{"formula": "amorphous phase of InGaZnO₄ (3 K/ps quench)", "case": "Zn atom (bonded to 4 O; to 5 O without the defect; 2.21 Å from the defect) at an O vacancy holding two H (charge 0; as two H on metals; the missing O was bonded to 2 In and 2 Zn; nearest metals In at 2.0 Å, Zn at 2.0 Å, Zn at 2.2 Å, In at 2.7 Å and Ga at 3.3 Å)", "xc": "r²SCAN", "remark": "such values missed their lab check; a learned potential made the glass", "C_Q (e²qQ/h) of ⁶⁷Zn [MHz]": 27.8, "electric field gradient asymmetry parameter": 0.03}
{"formula": "amorphous InGaZnO_x (In/Ga/Zn molar ratio 2/3/1)", "case": "Zn atom (bonded to 5 O at 1.99 to 2.23 Å), melt-quench model no. 7, without defects", "xc": "r²SCAN with semicore states", "remark": "such values missed their lab check; a learned potential made the glass", "C_Q (e²qQ/h) of ⁶⁷Zn [MHz]": 11.5}
{"formula": "amorphous InGaZnO_x (In/Ga/Zn molar ratio 1/1/2)", "case": "Zn atom (bonded to 4 O; 3.28 Å from the defect) at an O vacancy holding one H (charge +1; as H on metal; the missing O was bonded to 1 Ga and 3 Zn; nearest metals Zn at 1.8 Å, Zn at 1.8 Å, Zn at 2.2 Å, Ga at 2.7 Å and Zn at 3.3 Å)", "xc": "HSE06 on r²SCAN geometries", "remark": "such values missed their lab check; a learned potential made the glass", "C_Q (e²qQ/h) of ⁶⁷Zn [MHz]": -23.1}
{"formula": "amorphous ternary oxide containing indium and zinc in a mole ratio of 1 to 5", "case": "Zn atom (bonded to 4 O at 1.96 to 2.03 Å), melt-quench model no. 5, without defects", "xc": "r²SCAN with semicore states", "remark": "such values missed their lab check; a learned potential made the glass; the sign means little, as η is near 1", "C_Q (e²qQ/h) of ⁶⁷Zn [MHz]": -7.5}
{"formula": "amorphous ternary oxide containing indium and zinc in a mole ratio of 1 to 2", "case": "Zn atom (bonded to 4 O; 3.98 Å from the defect) at interstitial H (charge -1; as H on metal; nearest metals Zn at 1.6 Å, Zn at 1.7 Å, In at 2.8 Å, Zn at 2.8 Å and Zn at 3.3 Å)", "xc": "r²SCAN", "remark": "such values missed their lab check; a learned potential made the glass; usually not the lowest form at this charge", "C_Q (e²qQ/h) of ⁶⁷Zn [MHz]": -10.1, "electric field gradient asymmetry parameter": 0.78}
{"formula": "amorphous Ga-Zn oxide (Ga:Zn = 5:1)", "case": "Zn atom (with a share of the trapped electrons; neighbours O at 2.05, 2.08 and 2.13 Å; nearest metal Ga at 2.60 Å; 1.84 Å from the defect) at an O vacancy (charge 0; the missing O was bonded to 2 Ga and 1 Zn; nearest metals Ga at 1.3 Å, Zn at 1.8 Å, Ga at 2.4 Å, Ga at 2.9 Å and Zn at 3.5 Å)", "xc": "r²SCAN", "remark": "such values missed their lab check; a learned potential made the glass", "C_Q (e²qQ/h) of ⁶⁷Zn [MHz]": 17.5, "electric field gradient asymmetry parameter": 0.42}
{"formula": "amorphous ternary oxide containing indium and zinc in a mole ratio of 2 to 1", "case": "Zn atom (neighbours O at 1.91, 2.03 and 2.05 Å; H at 1.67 Å; nearest metal Zn at 2.84 Å; 1.67 Å from the defect) at interstitial H (charge -1; as H on metal; nearest metals Zn at 1.7 Å, In at 2.1 Å, In at 3.0 Å, Zn at 3.3 Å and In at 3.9 Å)", "xc": "HSE06 on r²SCAN geometries", "remark": "such values missed their lab check; a learned potential made the glass; usually not the lowest form at this charge", "C_Q (e²qQ/h) of ⁶⁷Zn [MHz]": -20.1, "electric field gradient asymmetry parameter": 0.77}
{"formula": "amorphous ternary oxide containing indium and zinc in a mole ratio of 5 to 1", "case": "Zn atom (bonded to 4 O; 3.56 Å from the defect) at interstitial H (charge -1; as H on metal; nearest metals In at 1.8 Å, In at 2.2 Å, In at 2.8 Å, In at 3.0 Å and In at 3.3 Å)", "xc": "r²SCAN", "remark": "such values missed their lab check; a learned potential made the glass; the structure isn't a minimum in HSE06; usually not the lowest form at this charge", "C_Q (e²qQ/h) of ⁶⁷Zn [MHz]": -14.7, "electric field gradient asymmetry parameter": 0.12}